Calculated properties

At the PBEsol level, PtNi$_{6}$ intermetallic (space group C2/m, #12) shows a N(E) within ~0.2 eV of E$_{F}$ of 1.637 states/eV per atom, a spin polarization near the Fermi level of -75.22 % and a largest local magnetic moment (spin contribution) of 0.663 Bohr magnetons.
At the PBEsol level, Tl$_{2}$VCS(11$\bar{2}$0) (space group P$\bar{6}$m2, #187) (5.2 Å thick film) shows a N(E) within ~0.2 eV of E$_{F}$ of 0.571 states/eV per atom, a spin polarization near the Fermi level of 93.64 % and a largest local magnetic moment (spin contribution) of 0.723 Bohr magnetons.
At the WC level, a (111) film of Au (about 12 Å thick, with Pt for the outermost Au) shows a N(E) within ~0.2 eV of E$_{F}$ of 0.587 states/eV per atom.
At the PBEsol level, the (11$\bar{2}$0) face of PdAu intermetallic (space group P$\bar{6}$m2, #187) (4.2 Å thick film) shows a N(E) within ~0.2 eV of E$_{F}$ of 1.194 states/eV per atom.
According to LDA, the (111) face of Ag$_{3}$Pt intermetallic (space group Pm$\bar{3}$m, #221) (6.9 Å thick film) (remark: doubtful) has a N(E) within ~0.2 eV of E$_{F}$ of 0.181 states/eV per atom.
At the PBEsol level, the (110) face of FeCu intermetallic (space group P4/mmm, #123) (8.7 Å thick film) shows a N(E) within ~0.2 eV of E$_{F}$ of 0.928 states/eV per atom, a spin polarization near the Fermi level of -62.44 % and a largest local magnetic moment (spin contribution) of 2.883 Bohr magnetons.
At the PBEsol level, the (010) face of tantalum tungsten molybdenum silicide TaWMo$_{2}$Si$_{8}$ (space group Cmm2, #35) (3.9 Å thick film) shows a N(E) within ~0.2 eV of E$_{F}$ of 1.120 states/eV per atom.
According to PBE, the (0001) face of iron sulfide Fe$_{2}$S$_{3}$ (space group R$\bar{3}$c, #167) (6.9 Å thick film) (remark: doubtful) has a N(E) within ~0.2 eV of E$_{F}$ of 1.278 states/eV per atom.
At the PBE level, a (001) film of TiSi2 (about 7 Å thick, with Al for the outermost Si) shows a N(E) within ~0.2 eV of E$_{F}$ of 0.840 states/eV per atom.
At the PBE level, the strontium copper oxide Sr$_{2}$CuO$_{4}$ (space group I4/mmm, #139) (remark: doubtful) shows a N(E) within ~0.2 eV of E$_{F}$ of 0.306 states/eV per atom.
At the PBE level, the (010) face of vanadium silicide VSi (space group Amm2, #38) (6.0 Å thick film) shows a N(E) within ~0.2 eV of E$_{F}$ of 0.705 states/eV per atom.
At the PBE level, a (0001) surface slab of Cu$_{3}$Sn intermetallic (≈9 Å thick, Sn → Ga substitution at the outermost Sn sites) (remark: doubtful) shows a N(E) within ~0.2 eV of E$_{F}$ of 0.457 states/eV per atom.
At the PBEsol level, the (100) face of yttrium copper arsenide YCuAs$_{2}$ (space group P4/nmm, #129) (3.9 Å thick film) (remark: doubtful) shows a N(E) within ~0.2 eV of E$_{F}$ of 0.211 states/eV per atom.
According to revPBE+D3(BJ), Cu3Au-type NaPb$_{3}$ has a N(E) within ~0.2 eV of E$_{F}$ of 0.471 states/eV per atom.
According to LDA (VWN), the (001) face of MnCu$_{5}$ intermetallic (space group P2/m, #10) (12.7 Å thick film) has a N(E) within ~0.2 eV of E$_{F}$ of 0.477 states/eV per atom, a spin polarization near the Fermi level of -27.16 % and a largest local magnetic moment (spin contribution) of 3.284 Bohr magnetons.
At the PBEsol level, SnZnSeTe (space group R3m, #160) shows a N(E) within ~0.2 eV of E$_{F}$ of 0.208 states/eV per atom and an average electron speed at the Fermi level of 6.474 10⁵ m/s.
At the PBEsol level, the hafnium niobium nitride HfNbN$_{2}$ (space group Pmmn, #59) shows a N(E) within ~0.2 eV of E$_{F}$ of 0.298 states/eV per atom.
According to r2SCAN+rVV10, the (010) face of titanium niobium silicide TiNbSi$_{4}$ (space group P2$_{1}$/m, #11) (5.4 Å thick film) has a N(E) within ~0.2 eV of E$_{F}$ of 0.452 states/eV per atom.
According to PBEsol, the (100) face of tantalum tungsten silicide TaWSi$_{4}$ (space group C2/m, #12) (16.0 Å thick film) has a N(E) within ~0.2 eV of E$_{F}$ of 0.423 states/eV per atom.
At the PBE level, the (11$\bar{2}$0) face of nickel hydride Ni$_{2}$H (space group R$\bar{3}$m, #166) (5.1 Å thick film) shows a N(E) within ~0.2 eV of E$_{F}$ of 1.488 states/eV per atom, a spin polarization near the Fermi level of -68.86 % and a largest local magnetic moment (spin contribution) of 0.436 Bohr magnetons.
At the r2SCAN+D3(BJ)-ATM level, the (10$\bar{1}$0) face of Pt$_{2}$Al$_{3}$ intermetallic (space group P$\bar{3}$m1, #164) (14.6 Å thick film) shows a N(E) within ~0.2 eV of E$_{F}$ of 0.207 states/eV per atom.
At the revPBE level, the (100) surface of TiNiSi2 (space group Pmn21) (5.7 Å film) shows a N(E) within ~0.2 eV of E$_{F}$ of 0.720 states/eV per atom.
At the PBEsol level, Ga$_{2}$PBi (space group R3m, #160) shows a N(E) within ~0.2 eV of E$_{F}$ of 0.168 states/eV per atom and an average electron speed at the Fermi level of 4.524 10⁵ m/s.
At the PBEsol level, the (100) face of MgHg$_{2}$ intermetallic (space group I4/mmm, #139) (9.8 Å thick film) (remark: doubtful) shows a N(E) within ~0.2 eV of E$_{F}$ of 0.435 states/eV per atom.
At the RPBE level, the (11-20) surface of PtNiSi (space group P3m1) (3.9 Å film) shows a N(E) within ~0.2 eV of E$_{F}$ of 0.601 states/eV per atom.
At the r2SCAN level, the (110) surface of CoCuAl2 (space group P4/mmm) (6.1 Å film) shows a N(E) within ~0.2 eV of E$_{F}$ of 0.650 states/eV per atom.
At the PBE level, Ti$_{2}$CN(11$\bar{2}$0) (space group R$\bar{3}$m, #166) (4.5 Å thick film) shows a N(E) within ~0.2 eV of E$_{F}$ of 0.411 states/eV per atom.
According to PBE, the (010) surface of NbMo (space group Cmmm) (9.1 Å film) has a N(E) within ~0.2 eV of E$_{F}$ of 0.980 states/eV per atom.
At the PBEsol level, a (100) surface slab of CoNiCu intermetallic (film thickness ca. 12 Å, {0001} surface in the underlying hexagonal setting, Rh substitution at the outermost Co positions) shows a N(E) within ~0.2 eV of E$_{F}$ of 1.123 states/eV per atom, a spin polarization near the Fermi level of -45.01 % and a largest local magnetic moment (spin contribution) of 1.671 Bohr magnetons.
At the RPBE level, a sheet of NbWS4 (space group Cm) (1 layer) shows a N(E) within ~0.2 eV of E$_{F}$ of 0.459 states/eV per atom.
According to LDA, the (110) face of NiCuAl intermetallic (space group F$\bar{4}$3m, #216) (9.9 Å thick film) has a N(E) within ~0.2 eV of E$_{F}$ of 0.485 states/eV per atom.
At the LDA level, ordered In$_{0.5}$Ga$_{0.5}$Sb (space group Cm, #8) shows a N(E) within ~0.2 eV of E$_{F}$ of 0.391 states/eV per atom.